Computed values

- Ca1 Rb2 S2 Se2 Zn2 (Cm): PBEsol+D3(BJ) (remark: doubtful: it includes the strain energy of another functional's geometry) ΔHf -1.26 eV atom⁻¹
- VSb3Rh12 (Im-3m): OFR2 (remark: doubtful: it includes the strain energy of another functional's geometry) ΔHf -0.27 eV atom⁻¹
- Cl2 I4 Rb2 Zr1 (C2/m): DFT-r2SCAN ΔHf -1.79 eV atom⁻¹
- Hf2 Pt1 S1 Se4 Te1 (Cm): rev-vdW-DF2 ΔHf -0.98 eV atom⁻¹